Calculated properties

At the r2SCAN meta-GGA level, a periodically ordered alloy containing 1 Ge_In per 8 In lattice sites in indium(III) phosphide (InP) (space group F-43m) (neutral In7GeP8 cell of symmetry F-43m, in tension along [111], other stresses relaxed) shows a d(Ge–P) of the most stretched bond at tensile strain ε = 0% of 2.466 Å, a d(Ge–P) of the most stretched bond at tensile strain ε = 1% of 2.481 Å, a d(Ge–P) of the most stretched bond at tensile strain ε = 2.5% of 2.509 Å, a d(Ge–P) of the most stretched bond at tensile strain ε = 5% of 2.572 Å, a d(Ge–P) of the most stretched bond at tensile strain ε = 7.5% of 2.648 Å and a d(Ge–P) of the most stretched bond at tensile strain ε = 10% of 2.740 Å.